First-principles data

DFT (PBEsol) predicts that BaCdF4 (R-3m) has a ΔE_f of -2.94 eV/atom.